Mn diffusion via vacancies in niobium disilicide (NbSi2) in P6222 (on Nb's site, paired with a vacancy of Nb) was studied in r2SCAN (remark: not checked against measurements; an upper bound; a lower path may be missing; activation energies built on it missed their lab check), where its 3D migration barrier equals 4.71 eV and its peak energy of the highest impurity–vacancy exchange step, measured from the most strongly bound impurity–vacancy pair equals 4.28 eV.
Within HSE06, migration of the Al_Ca–V_Ca pair in calcium fluoride (CaF2) in Fm-3m (path: the lowest for long-range travel, charge -1) (remark: not checked against measurements) is found to have a migration barrier E_m of 1.48 eV.
Within optB86b-vdW on r2SCAN geometries, Zr diffusion via vacancies in dimolybdenum carbide (Mo2C) in Pbcn (on Mo's site, paired with a vacancy of Mo, axes a < c < b) (remark: not checked against measurements; activation energies built on it missed their lab check) is found to have an in-plane migration barrier, (010) plane of 2.59 eV, an upper bound on the 3D migration barrier of 2.68 eV and a peak energy of the highest impurity–vacancy exchange step, measured from the most strongly bound impurity–vacancy pair of 1.67 eV.
Within PBEsol, diffusion of the Ni vacancy along the coincidence interface of Si-terminated NiSi2(111) with Ta-terminated WC-type TaN(0001) (matched at 7:12 surface cells, rotated by 10.9°, TaN strained by -1% and -1%) (remark: the same calculation in r2SCAN missed its lab check; an idealized interface) is found to have a diffusion barrier along [-101] of 1.37 eV, a diffusion barrier along [1-21] of 1.37 eV, a migration barrier along the easiest direction, referenced to bulk of -0.78 eV and a migration barrier in the easiest direction minus the bulk's, plus the segregation energy of -1.21 eV.
Within PBEsol on r2SCAN geometries, migration of the Zn interstitial in tantalum mononitride (TaN) in P-6m2 (remark: not checked against measurements) is found to have an in-plane migration barrier, (001) plane of 3.02 eV, an upper bound on the 3D migration barrier of 4.58 eV and a solution energy at the highest saddle point, relative to bulk Zn of 12.48 eV.
Au diffusion via vacancies in titanium monosilicide (TiSi) in Pnma (on Si's site, paired with a vacancy of Si, axes b < c < a) was studied in r2SCAN (remark: not checked against measurements; activation energies built on it missed their lab check), where its diffusion barrier along [100] equals 3.13 eV, its upper bound on the 3D migration barrier equals 3.26 eV and its peak energy of the highest impurity–vacancy exchange step, measured from the most strongly bound impurity–vacancy pair equals 2.63 eV.
Zr diffusion via vacancies in ScAl in Pm-3m (on Sc's site, paired with a vacancy of Sc) was studied in PBEsol on r2SCAN geometries (remark: not checked against measurements; the whole cell distorts, so it may depend on the cell's size; activation energies built on it missed their lab check), where its 3D migration barrier equals 1.72 eV and its peak energy of the highest impurity–vacancy exchange step, measured from the most strongly bound impurity–vacancy pair equals 1.72 eV.
diffusion of the pair of substitutional Cu and a vacancy on Ni sites along the Σ9 (221)[1-10] symmetric tilt grain boundary in CsCl-type NiAl was studied in r2SCAN (remark: not checked against measurements; a path might leave an antisite behind; a lower path may exist), where its diffusion barrier along [11-4] equals 2.80 eV, its migration barrier along the easiest direction, referenced to bulk equals -0.63 eV and its migration barrier in the easiest direction minus the bulk's, plus the segregation energy equals -1.21 eV.